{"formula": "hydroxylated α-quartz SiO2(0001) surface with a geminal silanol density of 9.7 OH/nm²", "case": "etch step (*O)2SiF2 + HCl(g) → (*O)SiClF2 + *OH (HCl breaking the Si-O back bond), in-plane supercell area: 1.44 nm2", "xc": "ωB97M-V//r²SCAN+rVV10", "remark": "not checked against measurements", "adsorption energy of the unreacted molecule (negative = exothermic) [eV]": -0.48, "energy of the product relative to the separated reactants [eV]": 0.71, "energy change of reaction from isolated reactants to product, best site found [eV]": 0.18}
{"formula": "interstitial H in amorphous In-Ga-Zn oxide (In:Ga:Zn = 1:2:1)", "xc": "HSE06 (relaxed in HSE06)", "remark": "a learned potential made the glass; not checked against measurements; the RPA puts such levels lower in energy", "between-sample standard deviation of the +1/-1 thermodynamic transition level, with each charge state at its energetically most favorable site and the -1 state restricted to the hydride [eV]": 0.19, "std. dev. over samples of the +1/-1 transition energy level, most stable site for each charge [eV]": 0.23}
{"formula": "reaction 15/4 [AlH(CH3)2]2(g) + TiI4(g) → Al3Ti(s) + 4 Al(CH3)2I(g) + 1/2 AlH2(CH3)(g) + 13/2 CH4(g)", "xc": "CCSD(T) with measured sublimation enthalpies and rev-vdW-DF2's formation energy of the solid", "ΔH_rxn(298 K) [eV]": -3.00}
{"formula": "vapor-phase elimination of atomic F from NbF3 to give NbF2", "xc": "B2GP-PLYP-D3(BJ)//ωB97X-D3(BJ)", "remark": "not checked against measurements; a ground state's spin is unsure", "bond cleavage energy at 0 K [eV]": 5.68}
{"formula": "O vacancy with added 2 F near the interface of amorphous SiO2 on amorphous InGaZnO4 (model 2)", "case": "2.3 Å from interface 1 on the amorphous InGaZnO4 side", "xc": "HISS", "remark": "one site in one model; the defect moves or rebonds away from this site; an unsure charge correction; a lower structure may be missing; not checked against measurements", "DFT reaction energy of passivation against F2 molecules, EF at mid-gap in amorphous InGaZnO4 (negative values exothermic) [eV]": -4.49, "passivation reaction energy (negative if exothermic) from 2 HF, releasing H2, Fermi level at mid-gap of amorphous InGaZnO4 [eV]": 1.59}
{"formula": "insertion channel of the gas-phase SiH2 + MoOCl3 reaction leading to MoO(SiH2Cl)Cl2", "xc": "r²SCAN-D4//ωB97X-D3(BJ)", "remark": "the same calculation in ωB97M-V missed its lab check on transition metals' reaction enthalpies", "ΔH of reaction at 298 K [kJ mol⁻¹]": -267.4}
{"formula": "fcc Ir(111) with a p(1×1) H overlayer at 1 ML coverage", "case": "primitive 2D unit cell of the surface", "xc": "r²SCAN", "remark": "the layer's order was imposed", "avg. Ir-H bond length, deposit–substrate [Å]": 1.58}
{"formula": "low-density non-crystalline InGaZnO4 (mass density 5.24 g/cm³)", "case": "O atom (bonded to 2 In and 2 Ga; 3.19 Å from the defect) at an O vacancy (charge +2; the missing O was bonded to 1 In and 2 Ga; nearest metals Ga at 1.9 Å, Ga at 2.2 Å, In at 2.7 Å, Ga at 3.2 Å and Zn at 3.5 Å)", "xc": "r²SCAN", "remark": "not checked against measurements; a learned potential made the glass; without the cell's charged background, about 0.2 eV higher per unit of positive charge; with the core hole its sign may differ", "O 1s binding energy shift without final-state effects, relative to the O average in the defect-free film [eV]": 0.48, "O 1s binding energy shift without final-state effects, relative to the same atom in the absence of the defect [eV]": 0.08}